Relaxed structures from a DFT study of interstitial O near the interface of Al2O3 on Al0.25Ga0.75N(0001)

They can include metastable forms and reference structures, such as a clean host or a free molecule. Learned potentials proposed many of the starting structures, and made any amorphous part.

A periodic cell (Al71Ga56H4N75O80, charge +2), relaxed in r2SCAN:
286
Lattice="11.4785 0 0 -0.4415 11.47 0 -0.3357 -0.4538 23.5157" pbc="T T T"
N 3.488 0.896 0.015
N 5.582 3.189 0.047
N 8.716 2.408 0.15
N 2.528 4.015 0.104
N 10.941 4.803 0.102
N 7.84 5.504 0.07
N 0.799 10.1 0.063
N 0.345 1.693 0.175
N 4.711 6.299 0.194
N 6.921 8.598 0.182
N 6.538 0.168 0.299
N 1.731 7.09 0.263
N 10.035 7.851 0.323
N 3.944 9.338 0.254
N 9.109 10.928 0.327
Al 5.182 1.463 0.697
Ga 2.168 2.196 0.683
Ga 10.469 3.017 0.734
Ga 7.349 3.731 0.678
Ga 4.315 4.48 0.745
Ga 2.561 10.631 0.744
Ga 1.211 5.266 0.782
Ga 9.568 6.011 0.799
Ga 6.536 6.774 0.77
Al 3.482 7.579 0.825
Ga 0.349 8.357 0.832
Al 5.668 9.845 0.841
Ga 10.948 11.352 0.785
Al 8.28 0.726 0.872
Ga 8.664 9.101 0.893
N 5.189 1.411 2.641
N 2.134 2.198 2.66
N 10.511 2.978 2.696
N 7.403 3.739 2.684
N 4.314 4.499 2.712
N 1.232 5.319 2.743
N 6.522 6.809 2.732
N 3.394 7.559 2.718
N 5.666 9.901 2.734
N 2.551 10.683 2.737
N 10.939 11.387 2.735
N 8.238 0.691 2.756
N 9.611 6.023 2.759
N 0.388 8.31 2.779
N 8.724 9.1 2.815
Al 3.451 0.988 3.242
Al 6.502 0.192 3.324
Ga 0.361 1.709 3.334
Ga 8.735 2.481 3.343
Ga 5.642 3.207 3.295
Ga 2.539 3.993 3.315
Ga 7.833 5.513 3.345
Ga 4.753 6.289 3.335
Ga 3.886 9.352 3.297
Ga 0.778 10.117 3.347
Ga 10.948 4.752 3.366
Al 1.678 7.054 3.36
Ga 10.065 7.813 3.37
Ga 6.954 8.588 3.397
Ga 9.159 10.901 3.384
N 3.427 0.999 5.142
N 6.515 0.182 5.236
N 0.317 1.726 5.306
N 8.785 2.478 5.309
N 5.658 3.237 5.26
N 2.542 4.006 5.276
N 10.928 4.708 5.332
N 7.816 5.555 5.304
N 4.797 6.324 5.3
N 1.662 7.051 5.267
N 10.038 7.846 5.329
N 3.843 9.387 5.273
N 0.825 10.136 5.317
N 9.178 10.845 5.347
N 6.986 8.572 5.357
Al 2.572 10.709 5.575
Ga 8.284 0.684 5.915
Ga 5.19 1.459 5.861
Ga 2.094 2.228 5.904
Al 10.505 2.96 5.941
Ga 7.427 3.746 5.9
Ga 4.322 4.517 5.868
Ga 1.215 5.27 5.935
Ga 9.609 6.03 5.905
Al 6.532 6.812 5.899
Ga 3.426 7.58 5.899
Ga 0.347 8.336 5.924
Al 8.735 9.09 5.922
Ga 5.628 9.873 5.906
Ga -0.083 -0.076 5.953
O 2.682 11.164 7.362
N 5.201 1.482 7.83
N 4.274 4.473 7.818
N 6.539 6.8 7.795
N 8.754 9.093 7.827
N -0.058 -0.061 7.928
N 8.269 0.698 7.882
N 2.034 2.296 7.903
N 10.498 2.89 7.857
N 7.459 3.703 7.859
N 1.233 5.238 7.916
N 9.612 5.99 7.852
N 3.442 7.532 7.862
N 0.304 8.261 7.887
N 5.571 9.858 7.866
N 2.43 10.113 8.181
Ga 5.67 3.266 8.44
Ga 4.788 6.242 8.422
Ga 6.979 8.606 8.448
Ga 6.493 0.18 8.511
Al 8.751 2.439 8.464
Al 2.557 4.024 8.478
Ga 10.901 4.705 8.509
Ga 7.844 5.518 8.475
Ga 1.666 7.035 8.522
Ga 10.013 7.753 8.522
Ga 9.166 10.886 8.507
Ga 3.463 1.24 8.564
Al 0.327 1.688 8.553
Al 3.992 9.164 8.579
Ga 0.577 10.002 8.675
N 8.774 2.45 10.348
N 4.769 6.258 10.339
N 3.363 0.879 10.45
N 5.603 3.254 10.372
N 2.653 3.971 10.388
N 7.806 5.522 10.42
N 6.94 8.685 10.38
N 3.879 9.365 10.433
N 6.452 0.19 10.469
N 0.3 1.668 10.501
N 10.871 4.683 10.479
N 1.684 7.018 10.492
N 10.049 7.737 10.463
N 9.207 10.872 10.453
N 0.799 10.012 10.591
Ga 7.407 3.701 10.929
Ga 1.226 5.186 10.907
Al 4.386 4.543 11.001
Ga 6.503 6.849 10.98
Ga 3.483 7.543 11.027
Ga 8.747 9.093 11.025
Al 5.622 9.896 11.037
Ga 8.274 0.677 11.075
Ga 5.136 1.502 11.058
Ga 2.067 2.23 11.095
Al 10.452 2.921 11.058
Al 2.544 10.575 11.109
Ga -0.096 -0.175 11.246
Ga 9.53 5.989 11.196
Ga 0.315 8.21 11.204
H 8.302 0.645 12.609
O 4.759 4.754 12.75
O 1.176 4.985 12.729
O 6.596 7.342 12.735
O 4.719 2.019 12.846
O 7.336 3.337 12.75
O 3.872 7.452 12.81
O 9.072 8.944 12.838
O 5.339 9.903 12.761
O 10.402 2.966 12.876
O 2.588 10.786 12.892
O 1.862 2.418 12.994
O 8.999 6.093 13.016
O -0.264 10.729 13.023
O 0.235 7.853 13.078
Al 5.694 3.376 13.637
Al 8.154 7.633 13.579
Al 0.497 3.574 13.693
Al 5.319 8.282 13.73
Al 8.758 2.839 13.765
Al 4.001 6 13.832
Al 0.85 6.356 13.815
Al 4.152 10.736 13.854
Al 3.307 2.166 14.002
Al 10.567 9.164 13.998
Al 1.139 11.149 14.208
O 8.691 1.262 14.62
O -0.36 5.311 14.59
O 2.417 6.148 14.673
O 5.548 0.403 14.822
O 4.143 3.548 14.836
Al 9.34 5.689 14.811
O 6.966 8.554 14.769
O 5.111 6.76 14.936
O 4.231 9.3 14.879
O 3.105 0.667 14.986
O 9.621 7.591 14.99
O 0.442 0.791 15.082
O 6.692 2.906 15.086
O 9.031 3.938 15.065
O 0.747 9.634 15.125
O 9.47 10.182 15.141
Al 10.166 0.436 15.277
Al 7.05 1.079 15.448
O 0.879 3.343 15.415
O 7.534 5.848 15.515
Al 7.994 9.542 15.868
Al 6.518 7.224 16.031
Al 7.5 4.136 16.184
Al -0.108 4.737 16.342
Al 4.522 0.754 16.365
Al 2.359 6.357 16.439
O 7.265 11.014 16.429
Al 0.551 1.928 16.568
Al 4.344 3.869 16.584
Al 4.032 9.033 16.574
O 2.519 8.103 16.749
O 10.304 1.287 16.792
O 9.752 5.684 16.814
Al 0.993 9.111 16.784
O 0.73 6.163 16.855
Al 9.659 7.468 16.919
O 6.15 1.35 17.046
O 7.993 8.155 16.988
O 3.808 2.269 17.114
O 5.926 4.436 17.213
O 5.315 7.95 17.231
O 3.26 5.111 17.303
O 10.807 8.783 17.304
O 3.953 10.667 17.307
O -0.205 3.414 17.561
O 8.481 3.708 17.674
Al 7.155 0.301 17.95
O 1.52 1.334 18.006
Al 9.601 2.391 17.963
O 1.569 9.814 18.367
Al 9.075 5.252 18.56
O 8.475 1.121 18.671
Al 3.238 2.228 18.787
O 9.725 7.11 18.862
Al 5.885 4.556 19.031
Al 5.066 7.587 18.951
Al 10.276 9.221 18.974
Al 1.518 -0.082 19.109
O 5.896 10.713 19.101
O 2.101 3.593 19.227
Al 2.919 5.226 19.244
O 8.678 10.027 19.209
Al 4.082 10.576 19.223
O -0.635 10.932 19.183
Al 0.272 3.362 19.344
O 4.645 5.923 19.31
O 3.741 8.736 19.273
O 1.678 6.566 19.35
O 3.397 0.535 19.48
O 10.552 2.065 19.489
O 4.787 3.194 19.509
O 10.633 4.84 19.515
Al 1.942 8.37 19.525
Al 9.841 0.396 19.568
O 7.516 5.131 19.569
Al -0.185 6.58 19.696
Al 7.104 9.607 19.722
O 6.498 8.011 19.808
O 0.113 8.436 19.954
O 1.578 -0.338 21.024
O 6.686 1.979 21.24
O 0.534 3.521 21.224
O 3.033 5.05 21.17
O 3.981 10.537 21.197
O 9.283 0.532 21.295
O 2.041 8.588 21.349
O 3.407 2.214 21.436
Al 5.203 2.863 21.364
O 5.783 4.673 21.423
Al 3.18 0.383 21.537
O 8.912 3.767 21.467
Al 7.577 5.051 21.494
O 10.815 6.296 21.461
O 7.225 9.679 21.496
O 8.012 6.841 21.605
O 4.818 7.564 21.598
O 10.014 9.202 21.624
Al 0.466 9.521 21.62
Al 2.229 3.564 21.731
Al 10.577 4.47 21.687
Al 6.62 7.994 21.746
Al 8.322 2.038 21.761
Al 4.463 5.819 21.835
Al 3.664 8.927 21.895
Al 9.621 7.464 22.008
Al 8.737 10.397 22.021
H -0.008 1.217 22.668
H 6.238 -0.309 22.789
H 1.36 6.659 22.757

A periodic cell (Al71Ga56H4N75O80, charge +2), relaxed in r2SCAN:
286
Lattice="11.4785 0 0 -0.4415 11.47 0 -0.3357 -0.4538 23.5157" pbc="T T T"
N 3.508 0.887 0.018
N 2.543 3.996 0.123
N 10.945 4.786 0.098
N 7.847 5.489 0.082
N 0.801 10.088 0.052
N 0.369 1.678 0.196
N 8.728 2.395 0.171
N 4.716 6.285 0.21
N 6.93 8.58 0.185
N 3.958 9.325 0.241
N 6.55 0.144 0.322
N 1.739 7.078 0.265
N 10.043 7.841 0.319
N 9.122 10.917 0.329
N 5.617 3.164 0.393
Ga 2.192 2.171 0.723
Ga 10.493 3 0.746
Ga 7.415 3.729 0.748
Ga 2.566 10.607 0.739
Al 5.183 1.388 0.774
Ga 4.306 4.49 0.792
Ga 1.212 5.256 0.784
Ga 9.583 6.003 0.806
Ga 6.549 6.76 0.785
Al 3.486 7.577 0.837
Ga 0.356 8.35 0.841
Ga 10.963 11.333 0.802
Al 8.295 0.707 0.889
Ga 8.675 9.088 0.898
Al 5.675 9.817 0.856
N 5.193 1.367 2.704
N 2.167 2.162 2.705
N 10.527 2.963 2.706
N 7.423 3.726 2.743
N 1.235 5.304 2.741
N 6.533 6.793 2.741
N 3.404 7.552 2.724
N 5.67 9.88 2.743
N 2.556 10.65 2.701
N 10.959 11.369 2.749
N 8.257 0.674 2.766
N 4.325 4.491 2.76
N 9.622 6.011 2.763
N 0.399 8.304 2.784
N 8.736 9.086 2.816
Al 6.532 0.156 3.349
Al 3.46 0.9 3.308
Ga 0.369 1.69 3.348
Ga 5.65 3.179 3.324
Ga 2.541 3.986 3.311
Ga 3.877 9.355 3.339
Ga 8.76 2.455 3.369
Ga 10.953 4.742 3.383
Ga 7.85 5.514 3.375
Ga 4.762 6.298 3.359
Al 1.686 7.045 3.366
Ga 10.081 7.803 3.38
Ga 6.965 8.575 3.404
Ga 0.815 10.108 3.39
Ga 9.18 10.881 3.395
N 6.553 0.158 5.242
N 3.462 0.857 5.209
N 0.341 1.728 5.334
N 8.792 2.466 5.321
N 5.653 3.21 5.283
N 2.567 4.001 5.263
N 10.936 4.696 5.346
N 7.825 5.542 5.324
N 4.812 6.318 5.308
N 1.672 7.037 5.263
N 10.048 7.832 5.332
N 3.855 9.373 5.29
N 0.836 10.129 5.341
N 7.005 8.559 5.352
N 9.195 10.835 5.351
Ga 2.17 2.174 5.768
Ga 8.306 0.667 5.931
Ga 5.218 1.412 5.886
Ga 7.424 3.732 5.92
Ga 4.339 4.518 5.896
Ga 1.228 5.263 5.946
Ga 9.623 6.024 5.93
Al 6.545 6.809 5.912
Ga 3.435 7.574 5.912
Ga 0.356 8.327 5.937
Al 8.749 9.078 5.926
Ga 5.644 9.851 5.912
Al 2.567 10.611 5.91
Ga -0.071 -0.083 5.971
Al 10.506 2.954 5.969
N 2.589 2.268 7.674
N 5.247 1.428 7.838
N 4.309 4.561 7.831
N 6.553 6.817 7.796
N 8.755 9.077 7.822
N 2.575 10.576 7.813
N -0.074 -0.066 7.935
N 8.299 0.69 7.893
N 10.377 2.907 7.872
N 7.407 3.715 7.87
N 1.258 5.246 7.911
N 9.627 6.005 7.87
N 3.437 7.618 7.861
N 0.35 8.326 7.885
N 5.591 9.863 7.862
Ga 5.61 3.252 8.439
Ga 4.785 6.329 8.424
Ga 6.971 8.607 8.448
Ga 6.543 0.157 8.512
Ga 3.551 0.81 8.513
Al 8.664 2.458 8.479
O 1.433 2.553 8.465
Al 2.617 4.044 8.496
Ga 10.912 4.706 8.515
Ga 7.847 5.528 8.475
Ga 1.68 7.063 8.505
Ga 10.068 7.783 8.514
Al 3.865 9.351 8.472
Ga 9.173 10.832 8.511
Ga 0.809 10.094 8.557
Al -0.021 1.609 8.714
N 4.767 6.292 10.339
N 3.342 0.895 10.445
N 8.745 2.458 10.365
N 5.591 3.274 10.372
N 2.672 3.997 10.406
N 7.809 5.538 10.421
N 6.926 8.696 10.379
N 3.841 9.415 10.363
N 6.44 0.202 10.465
N 10.874 4.683 10.486
N 1.686 7.03 10.477
N 10.056 7.757 10.457
N 0.826 10.047 10.513
N 9.185 10.87 10.455
N 0.197 1.638 10.61
Ga 7.385 3.724 10.927
Ga 1.235 5.2 10.898
Ga 5.105 1.523 11.028
Ga 2.033 2.236 11.03
Al 4.386 4.574 11
Ga 6.496 6.862 10.973
Ga 3.483 7.599 10.984
Ga 8.731 9.091 11.018
Al 5.576 9.902 10.999
Ga 8.256 0.673 11.081
Al 10.407 2.946 11.11
Al 2.531 10.595 11.108
Ga -0.101 -0.218 11.249
Ga 9.539 6.01 11.181
Ga 0.333 8.251 11.156
H 8.274 0.65 12.618
O 4.764 4.78 12.748
O 1.166 4.996 12.726
O 6.585 7.349 12.732
O 5.317 9.909 12.733
O 4.728 2.022 12.834
O 7.333 3.372 12.751
O 3.859 7.48 12.784
O 9.055 8.952 12.834
O 10.381 3.008 12.912
O 2.571 10.782 12.89
O 1.854 2.425 12.97
O 9.004 6.112 13.008
O 0.233 7.873 13.05
O -0.267 10.7 13.025
Al 5.687 3.39 13.619
Al 8.139 7.641 13.57
Al 0.512 3.573 13.676
Al 5.306 8.301 13.704
Al 8.74 2.866 13.778
Al 3.99 6.033 13.807
Al 0.847 6.38 13.788
Al 4.143 10.746 13.831
Al 3.304 2.163 13.962
Al 10.559 9.163 13.977
Al 1.134 11.139 14.195
O 8.693 1.277 14.614
O -0.352 5.363 14.609
O 2.408 6.171 14.667
O 5.559 0.4 14.802
O 4.139 3.545 14.805
Al 9.351 5.717 14.789
O 6.957 8.572 14.761
O 5.097 6.781 14.924
O 4.221 9.314 14.866
O 3.112 0.665 14.959
O 9.625 7.611 14.991
O 0.439 0.795 15.073
O 6.707 2.916 15.069
O 9.044 3.965 15.074
O 0.753 9.64 15.139
O 9.469 10.187 15.136
Al 10.163 0.438 15.262
Al 7.05 1.088 15.432
O 0.858 3.354 15.408
O 7.544 5.879 15.483
Al 7.99 9.552 15.857
Al 6.508 7.239 16.007
Al 7.516 4.163 16.15
Al 4.524 0.746 16.323
Al -0.118 4.748 16.339
Al 2.349 6.357 16.433
O 7.265 11.026 16.421
Al 0.527 1.934 16.542
Al 4.339 3.874 16.54
Al 4.022 9.036 16.555
O 10.291 1.284 16.788
O 9.745 5.705 16.832
O 2.512 8.103 16.763
Al 0.989 9.122 16.793
O 0.739 6.138 16.908
Al 9.652 7.488 16.909
O 6.139 1.357 17.031
O 3.789 2.266 17.042
O 7.987 8.169 16.984
O 5.926 4.484 17.128
O 5.312 7.965 17.22
O 3.263 5.105 17.288
O 10.807 8.788 17.323
O 3.942 10.673 17.296
O -0.218 3.412 17.557
O 8.466 3.72 17.669
Al 7.148 0.309 17.934
O 1.513 1.318 17.987
Al 9.59 2.398 17.957
O 1.574 9.824 18.381
Al 3.117 2.185 18.65
Al 9.073 5.266 18.557
O 8.456 1.138 18.677
Al 5.896 4.62 18.912
O 9.72 7.125 18.887
Al 5.067 7.605 18.939
Al 10.258 9.205 18.998
Al 1.502 -0.091 19.131
O 5.886 10.731 19.096
O 2.096 3.579 19.2
Al 2.927 5.217 19.22
O 8.664 10.04 19.211
Al 4.069 10.587 19.205
O -0.646 10.926 19.215
Al 0.26 3.369 19.342
O 4.655 5.934 19.28
O 3.744 8.743 19.277
O 4.806 3.236 19.355
O 1.69 6.558 19.368
O 3.395 0.571 19.477
O 10.551 2.061 19.484
O 10.623 4.837 19.52
Al 1.948 8.365 19.527
Al 9.823 0.398 19.569
O 7.495 5.136 19.561
Al -0.179 6.578 19.698
Al 7.09 9.623 19.728
O 6.496 8.021 19.806
O 0.123 8.434 19.96
O 1.597 -0.323 21.035
Al 5.192 2.885 21.062
O 3.054 5.027 21.149
O 0.555 3.521 21.222
O 3.988 10.54 21.183
O 9.248 0.533 21.297
O 6.624 1.978 21.335
O 2.05 8.594 21.347
Al 3.214 0.393 21.548
O 3.511 2.247 21.469
O 8.897 3.748 21.463
O 5.761 4.617 21.452
Al 7.562 5.029 21.5
O 10.817 6.284 21.463
O 7.217 9.675 21.504
O 8.003 6.817 21.608
O 4.823 7.539 21.598
O 10.004 9.192 21.608
Al 0.474 9.519 21.62
Al 10.576 4.456 21.687
Al 6.621 7.984 21.746
Al 8.296 2.031 21.791
Al 2.253 3.559 21.752
Al 4.462 5.798 21.854
Al 3.677 8.921 21.885
Al 9.619 7.451 22.005
Al 8.734 10.39 22.024
H 0.031 1.203 22.689
H 6.233 -0.32 22.811
H 1.364 6.654 22.76

A periodic cell (Al71Ga56H4N75O80, charge +2), relaxed in r2SCAN:
286
Lattice="11.4785 0 0 -0.4415 11.47 0 -0.3357 -0.4538 23.5157" pbc="T T T"
N 3.501 0.881 0.014
N 0.795 10.081 0.044
N 2.534 3.992 0.122
N 10.938 4.787 0.094
N 7.839 5.485 0.08
N 0.36 1.675 0.19
N 8.716 2.391 0.164
N 4.709 6.279 0.209
N 6.923 8.575 0.183
N 3.953 9.317 0.238
N 6.544 0.138 0.316
N 1.732 7.073 0.265
N 10.036 7.839 0.318
N 9.112 10.913 0.323
N 5.607 3.162 0.374
Ga 2.184 2.166 0.715
Ga 10.479 3 0.733
Ga 7.402 3.725 0.745
Ga 2.559 10.599 0.729
Al 5.179 1.386 0.766
Ga 4.297 4.484 0.792
Ga 1.204 5.252 0.782
Ga 9.574 6.001 0.803
Ga 6.539 6.755 0.787
Al 3.48 7.57 0.836
Ga 0.35 8.344 0.839
Ga 10.954 11.325 0.788
Al 8.286 0.703 0.885
Ga 8.667 9.084 0.896
Al 5.669 9.812 0.854
N 5.19 1.358 2.691
N 2.158 2.15 2.7
N 10.51 2.967 2.689
N 7.41 3.72 2.741
N 1.228 5.297 2.742
N 6.521 6.785 2.744
N 3.397 7.54 2.725
N 5.666 9.872 2.741
N 2.551 10.633 2.687
N 10.949 11.355 2.733
N 8.25 0.669 2.764
N 4.31 4.48 2.76
N 9.611 6.007 2.761
N 0.393 8.297 2.783
N 8.727 9.08 2.814
Al 6.523 0.15 3.347
Al 3.46 0.881 3.285
Ga 0.343 1.682 3.309
Ga 5.638 3.168 3.32
Ga 2.526 3.975 3.311
Ga 3.874 9.343 3.333
Ga 8.747 2.454 3.364
Ga 10.943 4.74 3.376
Ga 7.84 5.506 3.373
Ga 4.753 6.283 3.362
Al 1.679 7.038 3.365
Ga 10.073 7.8 3.377
Ga 6.958 8.567 3.405
Ga 0.81 10.103 3.381
Ga 9.172 10.875 3.39
N 6.548 0.15 5.242
N 3.471 0.821 5.174
N 0.297 1.72 5.275
N 8.784 2.466 5.321
N 5.641 3.196 5.284
N 2.537 3.97 5.278
N 10.927 4.7 5.343
N 7.816 5.533 5.323
N 4.798 6.289 5.319
N 1.666 7.029 5.266
N 10.042 7.83 5.33
N 3.858 9.351 5.284
N 0.834 10.127 5.335
N 9.192 10.831 5.348
N 7.001 8.545 5.355
Ga 2.139 2.123 5.681
Ga 8.302 0.664 5.926
Ga 5.203 1.398 5.88
Al 10.5 2.959 5.949
Ga 7.412 3.724 5.918
Ga 4.314 4.484 5.891
Ga 9.61 6.025 5.925
Al 6.535 6.796 5.91
Ga 3.431 7.559 5.912
Ga 0.349 8.328 5.93
Al 8.744 9.077 5.926
Ga 5.645 9.843 5.911
Al 2.574 10.587 5.9
Ga -0.074 -0.078 5.958
Ga 1.213 5.261 5.95
N 2.358 1.794 7.544
N 5.247 1.409 7.836
N 4.243 4.478 7.838
N 6.538 6.8 7.797
N 8.762 9.097 7.824
N 2.603 10.508 7.806
N -0.041 -0.014 7.931
N 8.313 0.699 7.888
N 10.421 2.932 7.863
N 7.405 3.707 7.872
N 1.22 5.315 7.931
N 9.609 6.024 7.867
N 3.441 7.591 7.866
N 0.337 8.356 7.88
N 5.605 9.854 7.861
O 1.623 2.67 8.358
Ga 5.61 3.221 8.449
Ga 4.778 6.296 8.422
Ga 6.978 8.604 8.447
Ga 6.557 0.153 8.51
Ga 3.58 0.737 8.537
Al 8.695 2.461 8.47
Ga 10.887 4.741 8.522
Ga 7.838 5.523 8.476
Ga 1.665 7.121 8.519
Ga 10.061 7.801 8.516
Al 3.894 9.319 8.475
Ga 0.82 10.117 8.547
Ga 9.194 10.865 8.508
Al 2.569 4.215 8.6
Al 0.097 1.693 8.673
N 4.773 6.29 10.337
N 8.765 2.469 10.356
N 5.595 3.277 10.379
N 7.812 5.541 10.422
N 6.943 8.7 10.377
N 3.861 9.416 10.367
N 6.463 0.204 10.469
N 3.364 0.902 10.457
N 2.664 4.047 10.461
N 10.873 4.704 10.492
N 1.689 7.059 10.489
N 10.066 7.768 10.46
N 0.845 10.065 10.507
N 9.215 10.883 10.451
N 0.253 1.68 10.567
Ga 7.398 3.725 10.925
Ga 1.212 5.246 10.939
Ga 5.131 1.522 11.04
Al 4.405 4.585 11.023
Ga 6.507 6.871 10.972
Ga 3.496 7.604 10.991
Ga 8.746 9.107 11.016
Al 5.599 9.905 11.002
Ga 8.279 0.685 11.076
Ga 2.069 2.255 11.05
Al 10.428 2.954 11.096
Al 2.551 10.598 11.115
Ga -0.074 -0.19 11.229
Ga 9.535 6.025 11.186
Ga 0.335 8.279 11.166
H 8.331 0.666 12.611
O 6.592 7.352 12.733
O 5.328 9.91 12.735
O 4.732 2.033 12.841
O 7.341 3.365 12.75
O 4.783 4.79 12.762
O 1.161 5.011 12.751
O 3.866 7.477 12.788
O 9.062 8.963 12.834
O 10.396 3.003 12.902
O 2.583 10.784 12.896
O 1.865 2.436 12.977
O 9.007 6.12 13.01
O -0.254 10.719 13.012
O 0.235 7.886 13.058
Al 5.696 3.395 13.626
Al 8.146 7.651 13.57
Al 0.514 3.578 13.685
Al 5.315 8.3 13.707
Al 8.752 2.863 13.77
Al 3.992 6.036 13.82
Al 0.841 6.396 13.813
Al 4.154 10.742 13.833
Al 3.312 2.171 13.974
Al 10.564 9.181 13.975
Al 1.138 11.152 14.197
O 8.691 1.282 14.619
O -0.358 5.369 14.618
O 2.409 6.182 14.676
O 5.555 0.405 14.804
O 4.137 3.558 14.81
Al 9.345 5.721 14.793
O 6.962 8.575 14.762
O 5.102 6.785 14.93
O 4.227 9.313 14.868
O 3.106 0.676 14.967
O 9.62 7.616 14.993
O 0.436 0.806 15.07
O 6.701 2.919 15.076
O 9.041 3.966 15.067
O 0.75 9.652 15.138
O 9.471 10.195 15.134
Al 10.162 0.446 15.266
Al 7.049 1.092 15.436
O 0.86 3.362 15.415
O 7.542 5.879 15.49
Al 7.994 9.555 15.858
Al 6.512 7.243 16.012
Al 7.514 4.163 16.153
Al 4.521 0.749 16.328
Al -0.122 4.753 16.346
Al 2.348 6.363 16.442
O 7.266 11.029 16.421
Al 0.528 1.939 16.547
Al 4.338 3.878 16.547
Al 4.023 9.037 16.557
O 10.293 1.286 16.792
O 9.741 5.706 16.835
O 2.509 8.11 16.762
Al 0.986 9.13 16.792
O 0.734 6.148 16.907
Al 9.651 7.489 16.912
O 6.137 1.356 17.034
O 3.788 2.27 17.045
O 7.986 8.173 16.986
O 5.925 4.485 17.136
O 5.312 7.966 17.223
O 3.259 5.108 17.292
O 10.804 8.793 17.322
O 3.94 10.674 17.296
O -0.219 3.416 17.56
O 8.465 3.72 17.669
Al 7.147 0.307 17.936
O 1.512 1.321 17.988
Al 9.589 2.399 17.96
O 1.572 9.827 18.381
Al 9.067 5.266 18.56
O 8.454 1.139 18.677
Al 3.122 2.189 18.658
Al 5.892 4.617 18.921
O 9.718 7.127 18.886
Al 5.064 7.603 18.941
Al 10.255 9.207 18.998
Al 1.499 -0.089 19.131
O 5.884 10.727 19.095
O 2.091 3.58 19.201
Al 2.923 5.217 19.225
O 8.66 10.041 19.209
Al 4.067 10.586 19.206
O -0.649 10.927 19.212
Al 0.257 3.37 19.344
O 4.65 5.933 19.283
O 3.741 8.743 19.274
O 4.797 3.234 19.36
O 1.686 6.559 19.366
O 3.393 0.57 19.477
O 10.549 2.061 19.485
O 10.618 4.839 19.521
Al 1.946 8.366 19.525
Al 9.82 0.398 19.569
O 7.493 5.135 19.562
Al -0.182 6.579 19.699
Al 7.087 9.618 19.726
O 6.495 8.016 19.804
O 0.121 8.435 19.958
O 1.593 -0.326 21.032
Al 5.184 2.883 21.071
O 0.549 3.522 21.222
O 3.048 5.026 21.151
O 3.984 10.537 21.182
O 9.243 0.531 21.294
O 6.618 1.974 21.323
O 2.048 8.591 21.344
O 5.756 4.617 21.447
Al 3.209 0.389 21.546
O 3.5 2.244 21.467
O 8.892 3.746 21.461
Al 7.558 5.027 21.504
O 10.814 6.286 21.462
O 7.21 9.672 21.501
O 8 6.815 21.607
O 4.819 7.536 21.594
O 9.997 9.19 21.602
Al 0.469 9.515 21.615
Al 10.57 4.458 21.685
Al 6.617 7.98 21.746
Al 8.288 2.028 21.787
Al 2.246 3.558 21.752
Al 4.458 5.796 21.855
Al 3.674 8.917 21.884
Al 9.614 7.45 22.004
Al 8.726 10.388 22.02
H 0.023 1.201 22.683
H 6.229 -0.329 22.806
H 1.358 6.65 22.76
